Calculated properties

Within r2SCAN+U, Fe19Si12O48 in P-1 is found to have a magnetization M of 0.0 μB per atom. WCoB in Pnma was studied in r2SCAN, where its magnetization M equals 0.0 μB per atom. Within optB86b-vdW, CrB-type ZrPd is found to have a magnetization M of 0.0 μB per atom. Within r2SCAN, orthorhombic PdSe2 in Pbca is found to have a magnetization M of 0.0 μB per atom. Within r2SCAN, Ba2CePtO6 in Fm-3m is found to have a magnetization M of 0.0 μB per atom. Ag2InGaTe4 in I-4 was studied in r2SCAN, where its magnetization M equals 0.0 μB per atom. Within r2SCAN, Mn7InN2 in P4/mmm, no. 123 is found to have a magnetization M of 0.3 μB per atom. SrV2O5 in Pmmn, no. 59 was studied in r2SCAN+U, where its magnetization M equals 0.0 μB per atom.